DFT results

When AlB<sub>4</sub>N<sub>5</sub> (I-4) ((001) plane strained biaxially by +1.5%) is calculated with PET-MAD-S 1.6 (machine-learned potential), the mean lattice thermal conductivity at 300 K is 163.9 W/(m K), the lattice thermal conductivity across the c axis at 300 K is 165.3 W/(m K), the lattice thermal conductivity along the c axis at 300 K is 161.0 W/(m K) and the mean lattice thermal conductivity at 300 K with a single isotope of each element is 176.7 W/(m K).
In experiments on LiIO3 (P63), the thermal conductivity is 1.27 W/(m K) (α, single crystal, in the basal plane) and the thermal conductivity is 0.65 W/(m K) (along c, 300 K). When hexagonal LiIO<sub>3</sub> is calculated with r2SCAN, the mean lattice thermal conductivity at 300 K is 2.447 W/(m K), the lattice thermal conductivity across the c axis at 300 K is 2.385 W/(m K), the lattice thermal conductivity along the c axis at 300 K is 2.571 W/(m K) and the mean lattice thermal conductivity at 300 K with a single isotope of each element is 2.452 W/(m K).
We ran PET-MAD-S 1.6 (machine-learned potential) on ordered Mg<sub>0.5</sub>Zn<sub>0.5</sub>O (R3m) and found that its mean lattice thermal conductivity at 300 K is 43.57 W/(m K), its lattice thermal conductivity across the c axis at 300 K is 49.41 W/(m K), its lattice thermal conductivity along the c axis at 300 K is 31.89 W/(m K) and its mean lattice thermal conductivity at 300 K with a single isotope of each element is 47.50 W/(m K).
We ran r2SCAN on ordered Hg<sub>0.5</sub>Zn<sub>0.5</sub>Te (P-4m2) ((001) plane strained biaxially by -3%) and found that its mean lattice thermal conductivity at 300 K is 1.761 W/(m K), its lattice thermal conductivity across the c axis at 300 K is 1.938 W/(m K), its lattice thermal conductivity along the c axis at 300 K is 1.406 W/(m K) and its mean lattice thermal conductivity at 300 K with a single isotope of each element is 1.776 W/(m K).
When Li2O (Fm-3m) (-3% biaxial strain in the (110) plane) is calculated with PET-OMat-S (machine-learned potential), the mean lattice thermal conductivity at 300 K is 24.60 W/(m K) and the mean lattice thermal conductivity at 300 K with a single isotope of each element is 25.55 W/(m K).
When Ga<sub>3</sub>N<sub>2</sub>P (P31m) is calculated with PET-OMat-S (machine-learned potential), the mean lattice thermal conductivity at 300 K is 31.32 W/(m K), the lattice thermal conductivity across the c axis at 300 K is 29.24 W/(m K), the lattice thermal conductivity along the c axis at 300 K is 35.46 W/(m K) and the mean lattice thermal conductivity at 300 K with a single isotope of each element is 32.32 W/(m K).
We ran PET-OMat-S (machine-learned potential) on GeSi<sub>5</sub> (I-4m2) (-3% [110] uniaxial strain) and found that its mean lattice thermal conductivity at 300 K is 57.56 W/(m K), its lattice thermal conductivity across the c axis at 300 K is 63.69 W/(m K) and its mean lattice thermal conductivity at 300 K with a single isotope of each element is 63.52 W/(m K).
When Al2BP3 (P3m1) (at 3 GPa) is calculated with PET-OMat-S (machine-learned potential), the mean lattice thermal conductivity at 300 K is 34.23 W/(m K), the lattice thermal conductivity across the c axis at 300 K is 35.17 W/(m K), the lattice thermal conductivity along the c axis at 300 K is 32.34 W/(m K) and the mean lattice thermal conductivity at 300 K with a single isotope of each element is 34.37 W/(m K).
In the lab, ZnS (F-43m) shows a thermal conductivity of 27 W/(m K) (m-ZnS grade). In the lab, ZnS (wurtzite, P63mc) shows a thermal conductivity of 27 W/(m K) (in the basal plane). In the lab, ZnS (zincblende, F-43m) shows a thermal conductivity of 0.26 W/(cm K) (300 K). When 4H-ZnS (P6<sub>3</sub>mc) is calculated with PET-OMat-S (machine-learned potential), the mean lattice thermal conductivity at 300 K is 26.36 W/(m K), the lattice thermal conductivity across the c axis at 300 K is 27.36 W/(m K), the lattice thermal conductivity along the c axis at 300 K is 24.38 W/(m K) and the mean lattice thermal conductivity at 300 K with a single isotope of each element is 28.48 W/(m K).
When B<sub>3</sub>P<sub>2</sub>Sb (Imm2) (under an applied pressure of 2 GPa) is calculated with PET-OMat-S (machine-learned potential), the mean lattice thermal conductivity at 300 K is 141.3 W/(m K) and the mean lattice thermal conductivity at 300 K with a single isotope of each element is 156.2 W/(m K).
We ran r2SCAN on LiTaOsSi (F-43m) and found that its mean lattice thermal conductivity at 300 K is 28.76 W/(m K) and its mean lattice thermal conductivity at 300 K with a single isotope of each element is 29.18 W/(m K).
We ran r2SCAN on Zn3S2Te (I-4m2) (-1% uniaxial strain along [001]) and found that its mean lattice thermal conductivity at 300 K is 12.19 W/(m K), its lattice thermal conductivity across the c axis at 300 K is 14.00 W/(m K) and its mean lattice thermal conductivity at 300 K with a single isotope of each element is 12.84 W/(m K).